Calculated properties

| Formula | Symmetry | Theory | Volume [Å³ per atom] |
|---|---|---|---|
| AlNiP | I4/mmm | PET-OMat-S (machine-learned potential) | 13.3 |